When monoclinic B2 Pt2 Rb1 (space group C2/m) is calculated with r²SCAN, the calculated band gap E$_g$ is 0.0 eV. When rhombohedral H2 Mg1 (space group R3) is calculated with GW (G0W0 from r²SCAN), the calculated band gap E$_g$ is 6.6 eV. We ran HSE06 on tetragonal Ba1 Bi1 Cl1 Mg1 (space group P4/nmm) and found that its calculated band gap E$_g$ is 1.6 eV. We ran HSE06 on trigonal La1 N2 Pa1 Se1 (space group P3m1) and found that its calculated band gap E$_g$ is 2.8 eV. We ran G0W0 with spin-orbit coupling on rhombohedral Ag1 N1 O3 (space group R3c) and found that its calculated band gap E$_g$ is 4.3 eV. We ran HSE06+D3 on orthorhombic Br1 Cl1 S2 Sb2 (space group Pmn2$_1$) and found that its calculated band gap E$_g$ is 2.3 eV. When trigonal Ti$_2$CH$_2$ (space group P$\bar{3}$m1) is calculated with r²SCAN, the calculated band gap E$_g$ is 0.0 eV. When monoclinic Cl2 H8 N4 Zn1 (space group C2/m) is calculated with r²SCAN+D4, the calculated band gap E$_g$ is 5.2 eV. We ran PBEsol on tetragonal Al2 Ga1 Zr1 (space group I4/mmm) and found that its calculated band gap E$_g$ is 0.0 eV. We ran r²SCAN on orthorhombic Al1 Si5 Tc1 W2 (space group Fmm2) and found that its calculated band gap E$_g$ is 0.0 eV. When hexagonal Ba1 Na1 P1 (space group P$\bar{6}$2m) is calculated with GW (G0W0 from r²SCAN), the calculated band gap E$_g$ is 1.8 eV. When trigonal H6 La1 Ni2 Rh3 (space group P3m1) is calculated with r²SCAN, the calculated band gap E$_g$ is 0.0 eV. We ran HSE06 on monoclinic Ca1 Sc2 Se4 (space group P2/m) and found that its calculated band gap E$_g$ is 1.5 eV. We ran r²SCAN+rVV10 on orthorhombic Nb1 O1 Sb3 Sr3 (space group Pnma) and found that its calculated band gap E$_g$ is 1.1 eV. When monoclinic Br2 Sb1 (space group C2/m) is calculated with r²SCAN+D4, the calculated band gap E$_g$ is 1.6 eV. When BaMgGeBi (space group I4/mmm) is calculated with r²SCAN+rVV10, the calculated band gap E$_g$ is 0.0 eV. We ran HSE06 on tetragonal As4 Ca1 Zn1 (space group I4$_1$/a) and found that its calculated band gap E$_g$ is 1.3 eV. When Tl2FeIF4 (space group P4/mmm) is calculated with HSE06, the calculated band gap E$_g$ is 1.6 eV. We ran HSE06 on tetragonal Cd1 Li2 Sn1 Te4 (space group I$\bar{4}$2m) and found that its calculated band gap E$_g$ is 1.6 eV. When rhombohedral Cl3 I3 Sb2 (space group R3) is calculated with HSE06, the calculated band gap E$_g$ is 3.3 eV. When triclinic Cd$_2$B$_5$O$_9$I·H$_2$O (space group P1) is calculated with HSE06, the calculated band gap E$_g$ is 4.6 eV. We ran HSE06 on cubic Ba2 Bi1 Ga1 O6 (space group Fm$\bar{3}$m) and found that its calculated band gap E$_g$ is 0.3 eV. When tetragonal Cd2 O4 Si1 (space group I$\bar{4}$2m) is calculated with HSE06, the calculated band gap E$_g$ is 3.4 eV. We ran HSE06 on trigonal Cl6 Mg2 Sr1 (space group P$\bar{3}$1m) and found that its calculated band gap E$_g$ is 6.9 eV.